First-principles data

compound  space group  case  theory  result
ordered LuAs0.5Sb0.5  R-3m, no. 166  -  PBEsol  density of states within about 0.2 eV of the Fermi level 0.158 states/eV per atom; mean Fermi velocity 7.576 10⁵ m/s
Cu5AgP  P4/mmm, no. 123  (100) plane strained biaxially by +1.2%  LDA  density of states within about 0.2 eV of the Fermi level 0.336 states/eV per atom